Computed values

[HSE06 ΔSCF on r2SCAN+rVV10 geometries] fluorinated wurtzite ZnO(0001), with 5.6 bridging F per nm², surface Zn atom (bonded to 3 O, and to O of the adsorbate; 1.2 Å below the adsorbate-free surface's top heavy atom; one of 2 alike) beside reacted acetic acid (split into C2H3O2 (on Zn) and H (on F)), coverage 0.92 per nm² (remark: its lab check passed, but had no case like this; the slab has an unscreened polarization field; the slab's own field lowers the top's lines by roughly 0.2 eV against the substrate's; other products may be lower): XPS chemical shift of Zn 2p3/2 from the substrate component = 0.11 eV